{"compound": "gas-phase dissociative ionization e⁻ + SH(NEtMe) → SH⁺ + NEtMe + 2 e⁻", "method": "PBE0-D3(BJ)//ωB97X-D3(BJ)", "remark": "not checked against measurements", "reaction threshold energy from thermochemistry at 0 K [eV]": 12.77}
{"compound": "electron-impact ion-pair formation from gas-phase YCl₃(C₂H₄) producing YCl₃⁻ and C₂H₄⁺", "method": "ωB97M-V//ωB97X-D3(BJ)", "remark": "not checked against measurements", "reaction threshold energy from thermochemistry at 0 K [eV]": 9.59}
{"compound": "the gas-phase dissociative electron attachment e⁻ + GaMe2(NC4H8) → GaMe(NC4H8) + CH3⁻", "system": "ligand: pyrrolidino", "method": "r2SCAN-D4//ωB97X-D3(BJ)", "remark": "not checked against measurements", "reaction threshold energy from thermochemistry at 0 K [eV]": 3.15}
{"compound": "dissociative electron attachment to gas-phase SnH₂(NH₃) yielding H⁻ and SnH(NH₃)", "method": "r2SCAN-D4//ωB97X-D3(BJ)", "remark": "not checked against measurements", "reaction threshold energy from thermochemistry at 0 K [eV]": 2.01}
{"compound": "gas-phase dissociative ionization e⁻ + Al(OMe)2 → Al(OMe)⁺ + OCH3 + 2 e⁻", "method": "PBE0-D3(BJ)//ωB97X-D3(BJ)", "remark": "not checked against measurements", "reaction threshold energy from thermochemistry at 0 K [eV]": 11.31}
{"compound": "gas-phase dissociative electron attachment e⁻ + SiMe2(OSiMe3)2 → SiMe2(OSiMe3)⁻ + OSiMe3", "system": "parent molecule: octamethyltrisiloxane", "method": "PBE0-D3(BJ)//ωB97X-D3(BJ)", "remark": "not checked against measurements", "reaction threshold energy from thermochemistry at 0 K [eV]": 4.90}
{"compound": "the gas-phase dissociative electron attachment e⁻ + CrOBr3 → CrBr3⁻ + O", "method": "CCSD(T)//ωB97X-D3(BJ)", "remark": "not checked against measurements; a large triples correction", "reaction threshold energy from thermochemistry at 0 K [eV]": 0.66}
{"compound": "reaction InH(NH₂)₂(g) + e⁻ → InH(NH₂)⁺(g) + NH₂⁻(g) + e⁻", "method": "CCSD(T)//ωB97X-D3(BJ)", "remark": "not checked against measurements; a structure keeps a stray imaginary mode", "reaction threshold energy from thermochemistry at 0 K [eV]": 9.14}
{"compound": "gas-phase dissociative ionization e⁻ + 1,3,5-C6H3F3 → C6H2F3 (SMILES Fc1[c]c(F)cc(F)c1) + H⁺ + 2 e⁻", "system": "parent molecule: 1,3,5-trifluorobenzene", "method": "B2GP-PLYP-D3(BJ)//ωB97X-D3(BJ)", "remark": "this method's mean absolute error is over its lab check's limit", "reaction threshold energy from thermochemistry at 0 K [eV]": 18.63}
{"compound": "the gas-phase ion-pair formation e⁻ + InMe2Et → InMe2⁺ + C2H5⁻ + e⁻", "method": "PBE0-D3(BJ)//ωB97X-D3(BJ)", "remark": "not checked against measurements", "reaction threshold energy from thermochemistry at 0 K [eV]": 8.54}
{"compound": "the gas-phase ion-pair formation e⁻ + CrO2Br2 → CrO2Br⁺ + Br⁻ + e⁻", "method": "B2GP-PLYP-D3(BJ)//ωB97X-D3(BJ)", "remark": "not checked against measurements; a ground state's spin is unsure", "reaction threshold energy from thermochemistry at 0 K [eV]": 9.47}
{"compound": "the gas-phase dissociative electron attachment e⁻ + SnH2(NH2)2 → SnH(NH2)2 + H⁻", "method": "B2GP-PLYP-D3(BJ)//ωB97X-D3(BJ)", "remark": "not checked against measurements", "reaction threshold energy from thermochemistry at 0 K [eV]": 2.45}
{"compound": "electron attachment to an isolated AsH(NH₂) molecule with dissociation into neutral AsH and the NH₂⁻ anion", "method": "ωB97M-V//ωB97X-D3(BJ)", "remark": "not checked against measurements", "reaction threshold energy from thermochemistry at 0 K [eV]": 2.09}
{"compound": "the gas-phase dissociative ionization e⁻ + SnCl2I2 → SnCl2I + I⁺ + 2 e⁻", "method": "ωB97M-V//ωB97X-D3(BJ)", "remark": "not checked against measurements", "reaction threshold energy from thermochemistry at 0 K [eV]": 12.60}
{"compound": "electron-impact ion-pair formation from gas-phase BH₂F giving BHF⁺ and H⁻", "method": "PBE0-D3(BJ)//ωB97X-D3(BJ)", "remark": "not checked against measurements", "reaction threshold energy from thermochemistry at 0 K [eV]": 11.78}
{"compound": "dissociative electron attachment to gas-phase SeO₂Cl yielding SeOCl⁻ + O", "method": "r2SCAN-D4//ωB97X-D3(BJ)", "remark": "not checked against measurements; a ground state's spin is unsure", "reaction threshold energy from thermochemistry at 0 K [eV]": 0.57}
{"compound": "gas-phase dissociative ionization e⁻ + AlH(NHMe) → AlH + NHMe⁺ (rearranged) + 2 e⁻", "method": "CCSD(T)//ωB97X-D3(BJ)", "remark": "not checked against measurements", "reaction threshold energy from thermochemistry at 0 K [eV]": 8.71}
{"compound": "the gas-phase dissociative electron attachment e⁻ + GaHCl → GaH⁻ + Cl", "method": "PBE0-D3(BJ)//ωB97X-D3(BJ)", "remark": "not checked against measurements", "reaction threshold energy from thermochemistry at 0 K [eV]": 2.81}
{"compound": "gas-phase dissociative ionization e⁻ + ZnMe(OiPr) → Zn(OiPr)⁺ + CH3 + 2 e⁻", "method": "r2SCAN-D4//ωB97X-D3(BJ)", "remark": "not checked against measurements", "reaction threshold energy from thermochemistry at 0 K [eV]": 11.09}
{"compound": "the gas-phase ion-pair formation e⁻ + SiEtCl2 → SiEtCl⁺ + Cl⁻ + e⁻", "method": "CCSD(T)//ωB97X-D3(BJ)", "remark": "not checked against measurements", "reaction threshold energy from thermochemistry at 0 K [eV]": 8.24}
{"compound": "gas-phase dissociative electron attachment e⁻ + V(NEtMe)2 → V(NEtMe) + NEtMe⁻", "method": "B2GP-PLYP-D3(BJ)//ωB97X-D3(BJ)", "remark": "not checked against measurements", "reaction threshold energy from thermochemistry at 0 K [eV]": 2.76}
{"compound": "dissociative ionization of gaseous InCl(NH₃) into In(NH₃) + Cl⁺ + 2 e⁻ by electron impact", "method": "B2GP-PLYP-D3(BJ)//ωB97X-D3(BJ)", "remark": "not checked against measurements", "reaction threshold energy from thermochemistry at 0 K [eV]": 17.44}
{"compound": "gas-phase ion-pair formation e⁻ + Si(CH2Ph)F3 → SiF3⁻ + CH2Ph⁺ + e⁻", "method": "ωB97M-V//ωB97X-D3(BJ)", "remark": "not checked against measurements", "reaction threshold energy from thermochemistry at 0 K [eV]": 8.46}
{"compound": "gas-phase dissociative electron attachment e⁻ + TeHPh → TeH⁻ + Ph", "method": "ωB97M-V//ωB97X-D3(BJ)", "remark": "not checked against measurements", "reaction threshold energy from thermochemistry at 0 K [eV]": 0.68}